## gas-phase ligand-exchange reaction WH(O)F3 + SiH4 → WH2(O)F2 + SiH3F
ωB97M-V//ωB97X-D3(BJ) (ωB97X-V for some structures) results
Eckart tunneling factor at the highest transition state (100 °C): 1
Eckart tunneling factor at the highest transition state (200 °C): 1
Eckart tunneling factor at the highest transition state (300 °C): 1
Eckart tunneling factor at the highest transition state (400 °C): 1

## Ge on Si's site near the interface of HfO2/SiO2 on Si(001), 2.5 Å into the amorphous SiO2 from interface 2, the first interface of SiO2 with HfO2, at a site bonded to 4 O
DFT-HSE06 results
remark: one site in one model; shallow levels aren't counted
stable charge across the gap of Si: 0.00 e